Computed values

- HfS$_2$(0001) (P-3m1) with an InPS$_4$(100) (I-4) overlayer: r2SCAN+rVV10 separation work 0.147 J m⁻², minimum distance across the interface d$_{min}$ 3.34 Å, interface dipole barrier -0.0499 eV
- Mg$_2$GeO$_4$(111) (Fd-3m) with a V$_2$AlC(0001) (P6$_3$/mmc) overlayer: r2SCAN+rVV10 (remark: this method failed a lab check: work of separation) separation work 3.95 J m⁻²
- I-42m Cu2ZnGeSe4(001) on P4/nmm LaSF(001): r2SCAN+rVV10 separation work 0.870 J m⁻², minimum distance across the interface d$_{min}$ 2.42 Å, interface dipole barrier 0.0320 eV
- Rb$_2$PbCl$_6$(111) (Fm-3m) with a MoTe$_2$(0001) (P6$_3$/mmc) overlayer: r2SCAN+rVV10 separation work 0.288 J m⁻², minimum distance across the interface d$_{min}$ 3.77 Å, interface dipole barrier -0.935 eV